DFT results

Task: estimate the v2-sregTM result for Ni2PdZn [P4/mmm] (lattice fixed to that of PdNi2Al).
Answer: calculated Eg 0.00 eV

Q: What does r²SCAN give for CCu2Ta2 [R-3m]?
A: The crystallographic density Dx is 12.29 g/cm3, the mean NN distance is 2.282 Å, the a-axis length is 3.070 Å, the unit-cell edge length c is 24.88 Å and the mean Cu-site bond distance (CN = 13) is 2.862 Å.